Relaxed structures from a DFT study of the gas-phase ligand exchange WH3F3 + AlH3 → WH4F2 + AlH2F

They can include metastable forms and fragments. Learned potentials proposed many of the starting structures.

The products' complex (1 Al, 3 F, 6 H and 1 W atoms, singlet), relaxed in ωB97X-D3(BJ):
11
pbc="F F F"
W 0.051 0.926 0.702
F -0.369 -0.979 -2.705
F 1.041 -0.916 -0.264
F -0.738 2.377 1.453
H 0.561 1.266 -0.865
H 1.035 0.215 1.854
H 1.679 1.265 0.524
Al -0.418 -1.313 -1.085
H -1.085 0.208 -0.441
H -0.533 -0.505 1.383
H -1.224 -2.545 -0.556

An intermediate (1 Al, 3 F, 6 H and 1 W atoms, singlet), relaxed in ωB97X-D3(BJ):
11
pbc="F F F"
W 0.653 0.68 0.015
F 0.146 1.015 -1.699
F -1.445 0.391 0.44
F 0.963 0.156 1.728
H 0.484 2.319 0.467
H 2.152 0.102 -0.492
H 2.005 1.675 -0.06
Al -1.451 -1.358 0.007
H -2.199 -1.574 -1.363
H 0.255 -1.169 -0.352
H -1.563 -2.237 1.309

The reactants' complex (1 Al, 3 F, 6 H and 1 W atoms, singlet), relaxed in ωB97X-D3(BJ):
11
pbc="F F F"
W -0.758 -0.419 0.385
F -1.284 -0.322 -1.369
F -2.175 0.416 1.329
F 0.219 -0.433 1.935
H 0.877 -0.656 -0.343
H -1.79 -1.766 0.51
H -0.128 -1.958 0.107
Al 1.359 1.068 -0.667
H 1.376 1.261 -2.228
H -0.198 1.393 -0.016
H 2.503 1.416 0.357

A free molecule (2 F, 4 H and 1 W atoms, singlet), relaxed in ωB97X-D3(BJ):
7
pbc="F F F"
W -0.218 -0.071 0.159
F 0.056 -0.764 1.866
F -1.743 0.999 0.177
H 1.394 0.295 0.37
H -0.619 -1.4 -0.803
H 0.371 1.297 -0.59
H 0.758 -0.355 -1.179
